Computed values

Compound, System, Method, Bond order (Wiberg) of the Al–N linkage to the departing fragment, IAO-derived charge of the aluminum center [e], Intrinsic atomic orbital (IAO) charge of the departing nitrogen [e]
second transition state (TS2) in the mechanism by which HF cleaves the Al–N bond of AlCl2(H2O)-NHAl(OH)2(H2O) (a cluster representing AlN) in water, "3 further explicit waters, etchant at 1 mol/L, a path on which the metal first binds the new group; at this point: Al-N breaks", ωB97M-V/SMD//B3LYP-D4, 0.10, 1.26, -1.07